First-principles data

According to HSE, the Mn_i defect in diamond-cubic germanium (Fd-3m) (experimental lattice constant, charge state +2, S = 5/2, approximately Td symmetry) has a spin population summed over all Ge atoms of 0.62 electrons and a spin population summed over all Mn atoms of 4.38 electrons.

At the r²SCAN on HSE06 geometries level, the Re_Si defect in zincblende SiGe (ordered alloy, defect charge +1, spin quantum number 1, close to Td) shows a spin population summed over all Ge atoms of -0.04 electrons, a spin population summed over all Re atoms of 1.74 electrons and a spin population summed over all Si atoms of 0.29 electrons.